Simulation summary

vdW-DF2 run on B2 TiRu (Pm-3m, cubic) (remark: without LO-TO splitting) finished: highest zone-center phonon = 199 cm-1
PBEsol run on tetragonal ZnIn2GeN4 (I-42m, tetragonal) (remark: doubtful) finished: lattice thermal conductivity along the c axis at 300 K = 39.87 W/(m K)
r2SCAN run on triclinic Ca4AsP11 (P1, triclinic), -1% equibiaxial strain in (100) finished: lowest optical phonon at the zone centre (negative if imaginary) = 64.17 cm⁻¹, mean electronic relative permittivity = 9.386, long-wavelength refractive index (mean over directions) = 3.064
modified Tersoff (force field) run on cubic Si (Ia-3, cubic), -1% equibiaxial strain in (111) finished: energy relative to the unstrained cell = 1.135 meV/atom, mean in-plane stress, positive in tension = -1.003 GPa